Computed values

Crystal, Case, Theory, Remark, Isotropic hyperfine interaction with the indium-115 nucleus [MHz], ¹¹⁵In hyperfine coupling tensor principal component (smallest in magnitude) [MHz], Second-strongest principal hyperfine coupling to the indium-115 nucleus [MHz], ¹¹⁵In A-tensor principal value (largest by absolute value) [MHz]
amorphous In-Ga-Zn oxide (In:Ga:Zn = 1:2:1), "In atom (neighbours O at 2.03, 2.11, 2.14, 2.20 and 2.36 Å; nearest metal Ga at 3.15 Å; 2.75 Å from the defect) at an O vacancy (charge +1; the missing O was bonded to 3 In; nearest metals In at 2.0 Å, In at 2.2 Å, In at 2.8 Å, Ga at 3.3 Å and Ga at 3.9 Å)", HSE06 on r2SCAN geometries, not checked against measurements; a learned potential made the glass; this method's Ga and In couplings were 30 to 70% too small in two measured radicals; the isotropic part lacks core polarization; this form is never the stable one in HSE06, 94.0, 93.0, 94.0, 96.0
amorphous oxide of In and Zn in the atomic ratio 1:1, "In atom (neighbours O at 2.11, 2.13, 2.18, 2.22, 2.25 and 2.33 Å; nearest metal Zn at 2.98 Å; 5.38 Å from the defect) at an O vacancy (charge +1; the missing O was bonded to 1 In and 2 Zn; nearest metals Zn at 1.7 Å, Zn at 1.9 Å, In at 2.4 Å, In at 3.4 Å and Zn at 3.6 Å)", HSE06 on r2SCAN geometries, not checked against measurements; a learned potential made the glass; it may ionize in a larger cell; this method's Ga and In couplings were 30 to 70% too small in two measured radicals; the isotropic part lacks core polarization; this form is never the stable one in HSE06, 76.8, 74.5, 74.8, 81.2
a-In–Ga–Zn–O with cation ratio In:Ga:Zn = 5:1:6, "In atom (neighbours O at 2.05, 2.08 and 2.10 Å; H at 2.24 Å; nearest metal In at 2.97 Å; 2.11 Å from the defect) at an O vacancy holding one H (charge 0; as H on metal; the missing O was bonded to 2 In and 2 Zn; nearest metals Zn at 1.9 Å, Zn at 2.1 Å, In at 2.1 Å, In at 2.3 Å and In at 3.7 Å)", r2SCAN meta-GGA, not checked against measurements; a learned potential made the glass; this method's Ga and In couplings were 30 to 70% too small in two measured radicals; the isotropic part lacks core polarization; this form is never the stable one in HSE06, 1110, 1051, 1055, 1224
amorphous In-Ga-Zn oxide (In:Ga:Zn = 2:1:2), "In atom (neighbours O at 2.07, 2.10, 2.14, 2.16 and 2.24 Å; nearest metal In at 3.28 Å; 3.49 Å from the defect) at an O vacancy (charge +1; the missing O was bonded to 2 In, 1 Ga and 1 Zn; nearest metals Zn at 1.9 Å, In at 2.2 Å, Ga at 2.4 Å, In at 2.6 Å and Zn at 3.1 Å)", HSE06 on r2SCAN geometries, not checked against measurements; a learned potential made the glass; it may ionize in a larger cell; this method's Ga and In couplings were 30 to 70% too small in two measured radicals; the isotropic part lacks core polarization; this form is never the stable one in HSE06, 125, 124, 125, 126